Calculated properties

crystal & symmetry & system & method & remark & result \\
\hline
orthorhombic CaFe5O7 (130) & Cmcm, no. 63 & CaO (out of CaO3) termination above 2 O, 2 Fe, 2 O (out of CaO3), 2 Fe, 2 O, 2 Fe, 2 O, 2 Fe, CaO3, 2 Fe, 2 O, 2 O, 2 Fe, CaO3 and 2 Fe, from the bulk band edges & r2SCAN+U & - & CBM depth below vacuum 2.88 eV \\
γ-WO3 & - & oxygen self-interstitial, in the growth that favours it most & r2SCAN with HSE06 band edges & further charges may be stable & formation energy at the VBM for charge state +2 -0.43 eV; formation energy at the VBM for charge state +1 1.23 eV; formation energy at the VBM for charge state 0 2.82 eV; formation energy at the VBM for charge state -1 5.86 eV; formation energy at the VBM for charge state -2 7.99 eV \\
Nb0.222V0.778Si2 & P6_222, no. 180 & random substitutional alloy & r²SCAN & - & mean nearest-neighbour Nb–Si distance 2.64 Å; mean nearest-neighbour V–Si distance 2.59 Å \\
tetragonal TmCr4Al8 (101) & I4/mmm, no. 139 & half a plane of Al termination above TmCr2Al2 & r²SCAN & - & workfunction 4.05 eV \\
orthorhombic MgSeO3 & Pnma, no. 62 & magnesium vacancy & r2SCAN with HSE06 band edges & - & number of singly occupied orbitals in the -1 charge state 1; number of singly occupied orbitals in the -2 charge state 0.00 \\
cubic Li3TlTiS4 & P-43m, no. 215 & antisite titanium on the lithium sublattice & r2SCAN+rVV10 with HSE06 band edges & - & transition level ε(0/-) measured from the VBM 3.29 eV; transition level ε(0/-) measured down from the CBM 0.31 eV \\
Sr2MgSb2 & Cmc21 & Mg on Sr's site, site 4a at 0 0.03 0, in the growth that favours it most & r2SCAN+rVV10 with HSE06 band edges & - & formation energy with the Fermi level at midgap 0.85 eV \\
monoclinic ZrO2 & P21/c & La on Zr's site next to Sr on Zr's site & HSE06 & shallow levels aren't counted & minimum stable charge -3 e \\